Simulation summary

1. vacant N site near the boundary between Al2O3 and Al0.25Ga0.75N(0001), 3.5 Å into the Al0.25Ga0.75N from interface 2, the N face, (000-1), of Al0.25Ga0.75N against Al2O3, at a site bonded to 4 Ga, Fermi level at the VBM of Al0.25Ga0.75N, against N2 molecules: DFT-HSE06 (remark: one site in one model; not converged with the cell's size; not checked against measurements) ΔH_f (q = +3) -1.52 eV
2. aluminum nitride, Be substitutional on Al complexed with a vacancy on the N sublattice, charge -1, spin 1/2, about Cs symmetry, nucleus: N with 4 Al at 1.87 to 1.92 Å, 3.66 Å from the atom with the most spin, mean of 2 alike: DD-PBE0 on HSE06 geometries (remark: the sign means little, as η is near 1) ¹⁴N nuclear quadrupole coupling constant -0.24 MHz
3. gallium(III) nitride, Ca substitutional on Ga complexed with interstitial Ga, lowest-energy configuration for each charge state: DFT-HSE06 (remark: not checked against measurements) Ω_rel for q = +2 with E_F at the valence-band maximum 21.3 Å^3, relaxation volume at charge +2, Fermi level at the bottom of the conduction band 33.5 Å^3, sensitivity of the defect formation energy to biaxial tensile strain in the (001) plane, charge state +2, electron chemical potential at the VBM -406 meV/%, lowest slope of formation energy vs. tensile strain among defect orientations, uniaxial stress along [100], charge +2, Fermi level at the valence band maximum -139 meV/%, strain coefficient of the formation energy (tension positive) for uniaxial loading along [100] with free lateral relaxation, most positive over orientations, charge +2, Fermi level at E_V -134 meV/%
4. Al(dmap)Cl2* → AlCl2* + dmap* on the Al-terminated NiAl(100) surface, dmap: 1-dimethylamino-2-propoxide: harmonic transition-state theory on optB88-vdW//rev-vdW-DF2 (remark: the same calculation in rev-vdW-DF2 missed its lab check on barriers; only an estimate, as no saddle converged; further bonds break past the saddle) log10 k_f(200 °C) in s⁻¹ -0.3, log10 k_f(300 °C) in s⁻¹ 2.2, log10 k_f(400 °C) in s⁻¹ 4.0, log10 of the reverse rate constant in s⁻¹ at 300 °C, per site at unit coverages 3.3, base-10 logarithm of the reactive sticking coefficient at 300 °C 0.0